the transition state of the gas-phase reaction CoCp(CO) + SiH3NHSiH3 → CoH(N(SiH3)2)Cp(CO) (singlet path; second reactant: a molecular model of an imide bridge; surface modeled: silicon nitride) was studied in ωB97X-D3(BJ), where its length of the breaking H–N bond equals 1.51 Å, its order of the breaking hydrogen-nitrogen bond from Mayer analysis equals 0.20, its Co-H distance (forming bond) equals 1.46 Å, its BO_Mayer(Co–H) of the forming bond equals 0.66, its Co-N distance (forming bond) equals 1.95 Å and its BO_Mayer(Co–N) of the forming bond equals 0.60. Within ωB97X-D3(BJ), the transition state of the gas-phase reaction NH3 + Si(OH)(OSiH3)3 → H2O + Si(NH2)(OSiH3)3 (singlet path; second reactant: a molecular model of a lone silanol; surface modeled: silica) is found to have a length of the breaking H–N bond of 1.04 Å, an order of the breaking hydrogen-nitrogen bond from Mayer analysis of 0.88, a length of the breaking Si–O bond of 2.30 Å, an order of the breaking silicon-oxygen bond from Mayer analysis of 0.26, a H-O distance (forming bond) of 1.78 Å and a BO_Mayer(H–O) of the forming bond of 0.10. the activated complex in the gas-phase addition reaction between MoO2Cl2 and NH3 that gives Mo(NH2O)(OH)Cl2 (step 2 of 2 along the singlet reaction coordinate) was studied in ωB97X-D3(BJ) (remark: spin-contaminated), where its scissile H–N bond distance equals 1.23 Å, its bond order (Mayer) of the H–N bond broken on going from reactants to products equals 0.58, its separation of the hydrogen and oxygen atoms between which the reaction forms a bond equals 1.28 Å, its MBO of the H–O bond that forms in the reaction equals 0.41, its separation of the nitrogen and oxygen atoms between which the reaction forms a bond equals 1.40 Å and its MBO of the N–O bond that forms in the reaction equals 1.02. the reactant complex of the gas-phase reaction Zr(N(CH3)2)4 + SiH3NHSiH3 → Zr(N(SiH3)2)(N(CH3)2)3 + HN(CH3)2 (singlet; second reactant: a molecular model of an imide bridge; surface modeled: silicon nitride) was studied in ωB97X-D3(BJ), where its separation of the hydrogen and nitrogen atoms between which the reaction forms a bond equals 2.95 Å and its MBO of the H–N bond that forms in the reaction equals 0.00. the reactant complex of the gas-phase protolysis Ti(N(CH3)2)4 + HCOOH → Ti(N(CH3)2)3(HCOO) + HN(CH3)2 (singlet) was studied in ωB97X-D3(BJ), where its separation of the hydrogen and nitrogen atoms between which the reaction forms a bond equals 1.61 Å and its MBO of the H–N bond that forms in the reaction equals 0.16. the gas-phase reaction CoCp(CO) + Si(NH2)4 → CoH(NHSi(NH2)3)Cp(CO) (second reactant: a molecular model of an amino group; surface modeled: silicon nitride) was studied in ωB97X-D3(BJ), where its internuclear distance R(H-N) of the ruptured bond in the reaction product equals 2.31 Å, its H–N Mayer bond order in the product (broken bond) equals 0.00, its product Co-H bond length (bond formed by the reaction) equals 1.45 Å, its Mayer bond order of the product's new cobalt–hydrogen bond equals 0.83, its product Co-N bond length (bond formed by the reaction) equals 1.91 Å and its Mayer bond order of the product's new cobalt–nitrogen bond equals 0.79. the reactant complex of the gas-phase reaction HN(CH3)2 + Si(OCH3)(OSiH3)3 → CH3OH + Si(OSiH3)3(N(CH3)2) (singlet; second reactant: a molecular model of a methoxy group; surface modeled: silica) was studied in ωB97X-D3(BJ), where its scissile H–N bond distance equals 1.01 Å, its bond order (Mayer) of the H–N bond broken on going from reactants to products equals 0.95, its scissile Si–O bond distance equals 1.63 Å, its bond order (Mayer) of the Si–O bond broken on going from reactants to products equals 1.23, its separation of the hydrogen and oxygen atoms between which the reaction forms a bond equals 2.49 Å and its MBO of the H–O bond that forms in the reaction equals 0.00. the reactant complex of the gas-phase reaction Hf(N(CH3)2)3Cp + HOSiH2OSiH2OH → Hf(OSiH2OSiH2OH)(N(CH3)2)2Cp + HN(CH3)2 (singlet; second reactant: a molecular model of a pair of neighbouring silanols; surface modeled: silica) was studied in ωB97X-D3(BJ), where its separation of the hydrogen and nitrogen atoms between which the reaction forms a bond equals 1.84 Å and its MBO of the H–N bond that forms in the reaction equals 0.07. Within ωB97X-V, the activated complex in the gas-phase addition reaction between WOF4 and NH3 that gives W(NH2)(OH)F4 (singlet-state reaction) is found to have a length of the breaking H–N bond of 1.52 Å, an order of the breaking hydrogen-nitrogen bond from Mayer analysis of 0.25, a W-N distance (forming bond) of 2.14 Å, a BO_Mayer(W–N) of the forming bond of 0.81, a H-O distance (forming bond) of 1.09 Å and a BO_Mayer(H–O) of the forming bond of 0.65. the product complex of the gas-phase reaction Hf(N(CH3)2)3Cp + SiH3NHSiH3 → Hf(N(SiH3)2)(N(CH3)2)2Cp + HN(CH3)2 (singlet; second reactant: a molecular model of an imide bridge; surface modeled: silicon nitride) was studied in ωB97X-D3(BJ), where its separation of the hydrogen and nitrogen atoms between which the reaction forms a bond equals 1.02 Å and its MBO of the H–N bond that forms in the reaction equals 0.94. Within ωB97X-D3(BJ), the transition state of the gas-phase reaction HN(CH3)2 + SiH(NH2)3 → H2 + Si(NH2)3(N(CH3)2) (singlet path; second reactant: a molecular model of a hydride on nitride; surface modeled: silicon nitride) is found to have a length of the breaking H–N bond of 1.21 Å, an order of the breaking hydrogen-nitrogen bond from Mayer analysis of 0.46, a length of the breaking Si–H bond of 2.04 Å, an order of the breaking silicon-hydrogen bond from Mayer analysis of 0.42, a r_H–H (bond being formed) of 1.14 Å and a Mayer bond order of the forming H-H bond of 0.49. Within ωB97X-D3(BJ), the gas-phase reaction Hf(N(CH3)2)3Cp + cyclo[NHSiH2NHSiH2] → Hf(cyclo[NSiH2NHSiH2])(N(CH3)2)2Cp + HN(CH3)2 (second reactant: a molecular model of a silazane ring of two Si; surface modeled: silicon nitride) (remark: a structure keeps a stray imaginary mode) is found to have a d(H–N) of the reacting bond in the second reactant of 1.00 Å and a Mayer bond order in reactant 2 of the H–N bond involved in the reaction of 0.96. Within ωB97X-D3(BJ), the gas-phase reaction C6H5NH2 + Si(NH2)(OSiH3)3 → NH3 + Si(OSiH3)3(NHC6H5) (second reactant: a molecular model of an amino group on oxide; surface modeled: silicon oxynitride) is found to have a length of the first reactant's hydrogen–nitrogen bond undergoing reaction of 1.01 Å, a MBO of the reacting H–N bond in reactant 1 of 0.98, a d(Si–N) of the reacting bond in the second reactant of 1.70 Å, a Mayer bond order in reactant 2 of the Si–N bond involved in the reaction of 1.31 and a Hirshfeld charge of the reacting Si atom in the second reactant of 0.58 e. Within ωB97X-D3(BJ), the saddle point of the gas-phase HN(CH3)2 + c-(NHSiH2NHSiH2) → CH3N(CH3)SiH2NHSiH2NH2 reaction (singlet path; second reactant: a molecular model of a silazane ring of two Si; surface modeled: silicon nitride) is found to have a length of the breaking H–N bond of 1.14 Å, an order of the breaking hydrogen-nitrogen bond from Mayer analysis of 0.67, a length of the breaking Si–N bond of 2.39 Å, an order of the breaking silicon-nitrogen bond from Mayer analysis of 0.34, a H-N distance (forming bond) of 1.51 Å and a BO_Mayer(H–N) of the forming bond of 0.31. the saddle point of the gas-phase NH3 + c-(OSiH2OSiH2) → NH2SiH2OSiH2OH reaction (singlet path; second reactant: a molecular model of a siloxane ring of two Si; surface modeled: silica) was studied in ωB97X-D3(BJ), where its length of the breaking H–N bond equals 1.07 Å, its order of the breaking hydrogen-nitrogen bond from Mayer analysis equals 0.83, its length of the breaking Si–O bond equals 2.31 Å, its order of the breaking silicon-oxygen bond from Mayer analysis equals 0.34, its H-O distance (forming bond) equals 1.62 Å and its BO_Mayer(H–O) of the forming bond equals 0.17. Within ωB97X-D3(BJ), the gas-phase reaction MoOF4 + Si(NH2)(OSiH3)3 → Mo(NHSi(OSiH3)3)(OH)F4 (second reactant: a molecular model of an amino group on oxide; surface modeled: silicon oxynitride) is found to have an internuclear distance R(H-N) of the ruptured bond in the reaction product of 2.70 Å, a H–N Mayer bond order in the product (broken bond) of 0.00, a product Mo-N bond length (bond formed by the reaction) of 1.94 Å, a Mayer bond order of the product's new molybdenum–nitrogen bond of 1.15, a product H-O bond length (bond formed by the reaction) of 0.98 Å and a Mayer bond order of the product's new hydrogen–oxygen bond of 0.90. the addition reaction MoO2I2 + NH3 → Mo(NH2O)(OH)I2 in the gas phase was studied in ωB97X-D3(BJ), where its internuclear distance R(H-N) of the ruptured bond in the reaction product equals 3.88 Å, its H–N Mayer bond order in the product (broken bond) equals 0.00, its product H-O bond length (bond formed by the reaction) equals 0.97 Å, its Mayer bond order of the product's new hydrogen–oxygen bond equals 0.93, its product N-O bond length (bond formed by the reaction) equals 1.41 Å and its Mayer bond order of the product's new nitrogen–oxygen bond equals 0.95. Within ωB97X-D3(BJ), the transition state of the gas-phase reaction Ru(cymene) + Si(NH2)4 → RuH(NHSi(NH2)3)(cymene) (triplet path; second reactant: a molecular model of an amino group; surface modeled: silicon nitride; cymene: p-cymene) (remark: another of the model's groups binds in the highest saddle, which may lie too low) is found to have a length of the breaking H–N bond of 1.49 Å, an order of the breaking hydrogen-nitrogen bond from Mayer analysis of 0.35, a Ru-H distance (forming bond) of 1.65 Å, a BO_Mayer(Ru–H) of the forming bond of 0.60, a Ru-N distance (forming bond) of 2.04 Å and a BO_Mayer(Ru–N) of the forming bond of 0.58. the reactant complex of the gas-phase protolysis Cu(Me-amd) + HCl → CuCl + HMe-amd (singlet; HMe-amd: N,N'-dimethylacetamidine, Me-amd: N,N'-dimethylacetamidinate) was studied in ωB97X-D3(BJ), where its separation of the hydrogen and nitrogen atoms between which the reaction forms a bond equals 4.10 Å and its MBO of the H–N bond that forms in the reaction equals 0.00. The H-N interstitial pair in Al (space group Fm-3m) (supercell size: 108 sites) was studied in DFT-r2SCAN, where its distance between the hydrogen and nitrogen atoms in the most energetically favorable arrangement found equals 2.30 Å. Within ωB97X-D3(BJ), the addition reaction MoO2Br2 + NH3 → MoO(NH2)(OH)Br2 in the gas phase is found to have an internuclear distance R(H-N) of the ruptured bond in the reaction product of 4.14 Å, a H–N Mayer bond order in the product (broken bond) of 0.00, a product Mo-N bond length (bond formed by the reaction) of 1.91 Å, a Mayer bond order of the product's new molybdenum–nitrogen bond of 1.29, a product H-O bond length (bond formed by the reaction) of 0.97 Å and a Mayer bond order of the product's new hydrogen–oxygen bond of 0.94. Within ωB97X-D3(BJ), the reactant complex of the gas-phase reaction CoCp(CO) + Si(NH2)(OSiH3)3 → CoH(NHSi(OSiH3)3)Cp(CO) (triplet; second reactant: a molecular model of an amino group on oxide; surface modeled: silicon oxynitride) is found to have a scissile H–N bond distance of 1.01 Å, a bond order (Mayer) of the H–N bond broken on going from reactants to products of 0.91, a separation of the cobalt and hydrogen atoms between which the reaction forms a bond of 2.66 Å, a MBO of the Co–H bond that forms in the reaction of 0.02, a separation of the cobalt and nitrogen atoms between which the reaction forms a bond of 2.21 Å and a MBO of the Co–N bond that forms in the reaction of 0.31. the transition state for the gas-phase protolysis reaction SiH3N(CH3)2 + CH3OH → SiH3OCH3 + HN(CH3)2 (singlet-state reaction) was studied in ωB97X-D3(BJ), where its H-N distance (forming bond) equals 1.25 Å and its BO_Mayer(H–N) of the forming bond equals 0.49. the transition state of the gas-phase reaction Ti(N(CH3)2)4 + C6H5OH → Ti(OC6H5)(N(CH3)2)3 + HN(CH3)2 (singlet path; second reactant: a molecular model of a phenolic hydroxyl; surface modeled: an oxidised carbon mask, or a resist) was studied in ωB97X-D3(BJ), where its H-N distance (forming bond) equals 1.41 Å and its BO_Mayer(H–N) of the forming bond equals 0.30.